The (110) surface of Fe8Si (space group I4/mmm) (film thickness 10.3 Å) was studied in HSE06 hybrid DFT (remark: doubtful), where its vacuum work function equals 4.6 eV.
The (100) surface of Mg2Ag2In (space group P4/mbm) (11.3 Å film) was studied in HISS, where its vacuum work function equals 3.7 eV.
Within DFT (PBEsol), the (010) surface of TiAl5 (space group C2/m) (12.8 Å film) is found to have a vacuum work function of 4.0 eV.
Within r2SCAN+SOC, the (101) surface of Ba9In4 (space group I4/m) (film thickness 16.2 Å) is found to have a vacuum work function of 2.2 eV.